CaBi2S4 [I422] / MS2 / ΔEf -0.61 eV atom⁻¹
Bi4Sn3O12 [I4/mmm] / MACE-MPA-0+D3(BJ) (machine-learned potential) / ΔEf -1.57 eV atom⁻¹
InAl2C [#166] / MACE-MPA-0 (machine-learned potential) / ΔEf 0.04 eV atom⁻¹
Zn2InAs2 [#139] / hybrid DFT (HSE06) / ΔEf -0.06 eV atom⁻¹
La6Co2Pt [#162] / DFT (r2SCAN) / ΔEf -0.25 eV atom⁻¹
Ti2Co3Al3 [#99] / DFT (r2SCAN) / ΔEf -0.33 eV atom⁻¹
YRh2Al2 [#139] / DFT (PBEsol) / ΔEf -0.83 eV atom⁻¹
Hf3TaAu8 [Immm] / DFT (LDA) (remark: doubtful: it includes the strain energy of another functional's geometry) / ΔEf -0.41 eV atom⁻¹
PdZn7 [#225] / SevenNet-0 (machine-learned potential) / ΔEf -0.18 eV atom⁻¹
BaAg2Ga3 [#191] / DFT (LDA) (remark: doubtful: it includes the strain energy of another functional's geometry) / ΔEf -0.31 eV atom⁻¹
NbSn2S5Se [#156] / hybrid DFT (HSE06) (remark: doubtful: it includes the strain energy of another functional's geometry) / ΔEf -0.58 eV atom⁻¹
Ru5Ir2Si2Ge2 [#156] / DFT (PBEsol) / ΔEf -0.13 eV atom⁻¹
CuAl2PSe2 [#119] / DFT (PBEsol) / ΔEf -0.58 eV atom⁻¹
V4ZnC2As [P-6m2] / r2SCAN+rVV10 (remark: doubtful: it includes the strain energy of another functional's geometry) / ΔEf -0.53 eV atom⁻¹
Ti2Co7 [#12] / MACE-MPA-0 (machine-learned potential) / ΔEf -0.20 eV atom⁻¹
Li2GeCl4 [#139] / rev-vdW-DF2 / ΔEf -1.31 eV atom⁻¹